Within DFT-PBEsol, a Ta dopant on a Zr site in CrB-type AlZr (Cmcm, no. 63) (1 in 12) is found to have a substitution energy of 0.64 eV.
Within SOGGA, a Cu dopant on a Mg site in In8Mg (I4/mmm, no. 139) (1 in 4) (remark: doubtful: it includes the strain energy of another functional's geometry) is found to have a substitution energy of 0.99 eV.
Within r²SCAN+SOC, a Sn dopant on a Ge site in Rh2La5Ge (Fmmm, no. 69) (1 in 4) (remark: doubtful: it includes the strain energy of another functional's geometry) is found to have a substitution energy of -0.05 eV.
Au substituting for Pd (12-fold site) in Pd5AgSi (P4/mmm) (1 in 20) was studied in DFT-PBEsol, where its substitution energy equals -0.17 eV.
A Bi dopant on a Nb site in niobium monosulfide (P3m1, no. 156) (1 in 18) was studied in DFT-PBEsol, where its substitution energy equals 4.54 eV.
Within DFT-r2SCAN, a Ge dopant on an Al site in AlCu2CaS4 (I-42m, no. 121) (1 in 4) is found to have a substitution energy of 1.85 eV.
Within MACE-MPA-0 (machine-learned potential), a Mg dopant on a Sc site (next to 6 Cl) in Sc7BCl12 (R-3, no. 148) (1 in 14) is found to have a substitution energy of 0.21 eV.
Within r²SCAN+rVV10, Al substituting for Ni (8-fold site) in Ni5Si3 (P63/mcm) (1 in 20) is found to have a substitution energy of 1.46 eV.
A Sn dopant on a Cu site in tetragonal CuSrO2 (1 in 8) was studied in DFT-HSE06 (remark: doubtful), where its substitution energy equals -1.35 eV.
As substituting for Te in Ag2CdSiSe2Te2 (Fmm2) (1 in 8) was studied in DFT-r2SCAN, where its substitution energy equals 0.75 eV.
Within DFT-PBEsol, Si substituting for Ge (5-fold site) in La3Pd4Ge4 (C2/m) (1 in 12) is found to have a substitution energy of -0.25 eV.
A Ga dopant on a B site in Pt2SrB (P3212, no. 153) (1 in 9) was studied in DFT-r2SCAN, where its substitution energy equals -0.32 eV.
P substituting for N (site 3 of 3) in Ti5NbC3N3 (P3m1) (1 in 12) was studied in DFT-HSE06 (remark: doubtful: it includes the strain energy of another functional's geometry), where its substitution energy equals 3.44 eV.
Au substituting for Pb in K2PbSeTe (P-1) (1 in 6) was studied in DFT-HSE06, where its substitution energy equals 1.08 eV.
Within MACE-MPA-0 (machine-learned potential), a P dopant on an O site (next to 2 Sc and 2 Y) in Sc2YO4 (Cmcm, no. 63) (1 in 24) is found to have a substitution energy of 5.31 eV.
A Na dopant on a Sc site in scandium monotelluride (P63/mmc, no. 194) (1 in 16) was studied in AM05 (remark: doubtful: it includes the strain energy of another functional's geometry), where its substitution energy equals 0.31 eV.